Computed values

| formula | space group | system | functional | remark | result |
|---|---|---|---|---|---|
| RuRh4 | I4/m | - | HSE | - | computed band gap 0.00 eV |
| HfZr3CN3 | Pm-3m | neutral N vacancy, 32-atom cell | r²SCAN | - | density of states within about 0.4 eV of the Fermi level 0.302 states/eV per atom |
| Cs4KH5 | R-3m | (11-20) surface, 4.3 Å film | HSE | - | electron affinity 0.64 eV |
| (1 1 0)-oriented TiNb4Mo5 surface | P4/mmm | 4.5 Å slab | HSEsol | - | work function 4.57 eV |
| (1 1 0)-oriented TaMn surface | Pm-3m | 10.7 Å slab | GGA-PBEsol | - | surface energy 3.23 J/m2 |
| Sc4TiSb5 | - | slab model of the (001) surface, around 14 Å thick, {100} surface in the parent cubic setting, substitutional Zr on the outermost Sc sites | WC | - | work function 3.82 eV |
| V3Ni4Si4 | Immm | neutral Va_Ni, supercell size: 33 atoms, reference: pure elements | r²SCAN | doubtful: it includes the strain energy of another functional's geometry | formation energy 1.40 eV |
| CuAsF5 | C2/c | sheet, 2 layers | HSE06+D3 | not the ground state | net magnetic moment 0.14 μB/atom |
| Rh4Co | C2/m | (100) surface, 11.4 Å film | EV93 | - | work function 4.21 eV |
| Mo2WAl | P4/mmm | - | r²SCAN | - | lattice constant a 3.270 Å; lattice constant c 5.791 Å; density 10.80 g/cm³; mean distance to the nearest neighbour 2.721 Å; mean distance from Mo to its 14 nearest neighbours 2.907 Å |
| Ba2CrO3F | P4/nmm | neutral v_Ba (next to 9 O), 28-atom supercell | r²SCAN | - | mean outward shift of the defect site's first shell of neighbours 0.030 Å; largest shift of a host atom 0.127 Å |
| Sc3In2Ga2N7 | R3m | Si_N (site 3 of 7), doped with 4.76% silicon | GGA-PBEsol | doubtful | net spin moment of the cell 0.439 μB; largest spin moment on one atom 0.086 μB |